We ran DFT (PBE) on skutterudite iridium triantimonide (on the lattice of CoSb3) and found that its average nearest-neighbor distance ⟨d_NN⟩ is 2.578 Å and its average Ir-site bond length (6 nearest neighbors) is 2.578 Å.
We ran DFT (PBE) on PtNi3Ge2Si2 (Pm) (-4.5% uniaxial strain along [001], other dimensions held) and found that its average nearest-neighbor distance ⟨d_NN⟩ is 2.332 Å, its shortest Ni–neighbor distance in the first coordination shell is 2.295 Å and its longest center-to-vertex distance in the Ni coordination polyhedron is 2.832 Å.